DFT results

Within RPBE//rev-vdW-DF2, the reaction NH3* + O* → NH2* + OH* on Ir(111) precovered with 6.8 CN per nm² (1.03 nm² of surface per periodic cell) (remark: the layer rearranges into a higher form than its reference, and a lower one may exist; the search may have missed a lower arrangement of the layer) is found to have an activation barrier from the separately adsorbed reactants of 1.60 eV, a reverse activation barrier from the separately adsorbed products of 0.46 eV and an energy of the transition state less that on the clean surface, both relative to the gas of 0.35 eV.
Substitutional Sc on the Hf site (Sc_Hf) in orthorhombic hafnium oxide (Pca21) (charge +1, spin 1, about C1 symmetry, nucleus: O with 3 Hf at 2.03 to 2.23 Å, 2.57 Å from the atom with the most spin) was studied in r²SCAN on HSE06 geometries (remark: a lower, rearranged state exists; the electron may be partly the host's own), where its quadrupole coupling eQVzz/h of ¹⁷O equals 2.06 MHz and its net spin on the atom (in its Voronoi cell) equals 0.117 electrons.
Within r²SCAN+rVV10, a Cl atom (bonded to 2 Zn of the surface) of reacted SiMe3Cl (split into C3H9Si (on F) and Cl (on Zn)) on fluorinated wurtzite ZnO(10-10) slab, 11.9 F per nm² (areal coverage of 0.75 per square nanometer) (remark: the surface is metastable, as it has a lower form; other products may be lower) is found to have a shortest bond length Cl-Zn (to the surface) of 2.29 Å, a longest bond length Cl-Zn (to the surface) of 2.33 Å and a height above the adsorbate-free surface's top heavy atom of 0.5 Å.
Within DFT-r2SCAN, substitutional Bi on the B site (Bi_B) in hexagonal tantalum diboride (P6/mmm) is found to have a Bader charge of Bi of -0.67 e, a magnetic moment of Bi of 0 μB, a relaxation volume of 27.4 Å³, a shortest Bi-B distance of 2.16 Å and a shortest Bi-Ta distance of 2.70 Å.
Within RPBE//rev-vdW-DF2, the reaction Ni(tmeda)Cl2* → Ni(CH3N(CH2)CH2CH2N(CH3)CH3)Cl2* + H* on Al/Ni-terminated NiAl(110) precovered with 7.3 CH3 per nm² (1.64 nm² cell, tmeda: tetramethylethylenediamine) (remark: may be bound too weakly, as this method favours another spin; further bonds break past the saddle) is found to have an energy of the transition state less that on the clean surface, both relative to the gas of 0.79 eV.
An O atom (bonded to 3 In and 1 Zn; 4.00 Å from the defect) at an O vacancy (charge +2; the missing O was bonded to 3 In; nearest metals In at 2.1 Å, In at 2.1 Å, In at 2.7 Å, Zn at 3.0 Å and In at 3.8 Å) in amorphous indium zinc oxide with an atomic In:Zn ratio of 5:1 was studied in HSE06 on r²SCAN geometries (remark: such values missed their lab check; a learned potential made the glass; the sign means little, as η is near 1), where its quadrupole coupling C_Q of ¹⁷O equals -1.12 MHz.
Within r²SCAN+rVV10, the ligand transfer F* + TiCl4 → Cl* + TiFCl3, which hands Cl to a top Ga atom (originally bonded to 5 F) on fivefold site of GaF3(01-12) (simulation cell with a 2.01 nm² cross-section parallel to the surface) (remark: not checked against measurements; the ligand ends on another atom) is found to have a reaction energy (from the most strongly bound state found to the separated products) of 1.72 eV.
the reaction CH3C(CH2)CH2* → tmm* + H* on Al/Cu-terminated η2-CuAl(001) (axes b < c < a) (tmm: trimethylenemethane) was studied in r²SCAN+rVV10//rev-vdW-DF2 (remark: not checked against measurements), where its reaction energy (each species adsorbed separately) equals -0.19 eV.
Within DFT-HSE06, substitutional Mo (Mo_Ge) in germanium-I (at the measured lattice, charge 0, spin 1, about Td symmetry, nucleus: Mo with 4 Ge at 2.48 to 2.49 Å, part of the defect and with the most spin) (remark: transition-metal guests' couplings missed their lab check; the orbital term is left out, and may be large) is found to have a principal ⁹⁵Mo hyperfine value (smallest in size) of 38.3 MHz, a principal ⁹⁵Mo hyperfine value (middle in size) of 38.3 MHz, a principal ⁹⁵Mo hyperfine value (largest in size) of 38.3 MHz and a core-polarization part of the isotropic ⁹⁵Mo hyperfine coupling of 15.5 MHz.
Within rev-vdW-DF2, the band of the antisymmetric Zr-O stretch of OH bonded to two Zr (2 modes per cell) at the reacting site after the step O-H* + MoO2Cl2 → O-MoO2Cl* + HCl on hydroxylated monoclinic ZrO2(001) slab carrying 7.5 bridging OH groups per square nanometer (cell covering 1.1 square nanometres) (remark: the product may have lower forms) is found to have a mean length of the stretching bonds of 2.113 Å.
Within LAK on r²SCAN geometries, an O atom (bonded to 3 Ga; 3.07 Å from the defect) at an O vacancy (charge +2; the missing O was bonded to 2 Ga and 1 Zn; nearest metals Zn at 2.6 Å, Zn at 3.0 Å, Ga at 3.1 Å, Ga at 3.2 Å and Ga at 3.6 Å) in amorphous Ga-Zn oxide (Ga:Zn = 2:1) (remark: such values missed their lab check; a learned potential made the glass) is found to have a quadrupole coupling C_Q of ¹⁷O of 5.61 MHz.
monoclinic P21/c HfO2 co-doped with Al (6.25%) and W (3.12%) on the cation sublattice (fully relaxed, single Hf29Al2WO64 SQS) was studied in DFT-r2SCAN, where its mean static permittivity (at fixed strain) equals 18.3, its lowest principal static permittivity (at fixed strain) equals 15.1, its middle principal static permittivity (at fixed strain) equals 18.9 and its highest principal static permittivity (at fixed strain) equals 20.9.
Within RPBE//r²SCAN+rVV10, the reaction Al* + 3 F* + 3 SiCl4(g) → Al vacancy + AlCl3(g) + 3 SiFCl3(g) at a top Al atom (originally bonded to 6 F) on α-AlF3(01-12) at its sixfold site (1.92 nm² cell) (remark: r2SCAN+rVV10 missed its lab check on which materials etch) is found to have an overall reaction energy per atom removed of 2.55 eV.
wurtzite-structure Zn0.67Mg0.33O with 12.5% cation-site occupancy by aluminum and 6.25% charge-compensating metal-site vacancies (stress-free, one Zn23Mg16Al6O48 SQS, most favourable unconstrained ferroelectric reversal path identified in a cell of 48 f.u.) was studied in r²SCAN+rVV10, where its volume per cation site (at the transition state) equals 22.14 Å³, its c/a ratio (at the transition state) equals 1.407 and its computed band gap (at the transition state) equals 2.2 eV.
Within DFT-r2SCAN, substitutional Cu on the La site (Cu_La) in hexagonal lanthanum oxide (P-3m1) (net spin moment: 0 μB for charge 0, 1 μB for charge -1) (remark: it has rearranged away from the named sites; such values missed their lab check) is found to have a relaxation energy (charge 0, from the geometry of charge -1) of 1.03 eV, a Huang Rhys factor (charge 0, from the geometry of charge -1) of 24, an effective phonon energy (charge 0, along the 0/-1 configuration coordinate) of 38 meV, a relaxation energy (charge -1, from the geometry of charge 0) of 1.11 eV, a Huang Rhys factor (charge -1, from the geometry of charge 0) of 30 and an effective phonon energy (charge -1, along the 0/-1 configuration coordinate) of 32 meV.
Within DFT-HSE06, O vacancy near the amorphous ZrO2/amorphous SiO2 interface (within a-SiO2, 2.7 Å beyond interface 2, first shell of 2 Si) (remark: one site in one model; a metastable level; not converged with the cell's size; this method missed its lab check; includes rebonding) is found to have a vertical level above valence band of amorphous ZrO2 (charge 0 to +1) of 0.10 eV, a relaxation energy after the vertical transition (charge 0 to +1) of 2.29 eV and a mass-weighted displacement ΔQ between the charge states (+1/0) of 21.5 amu^½ Å.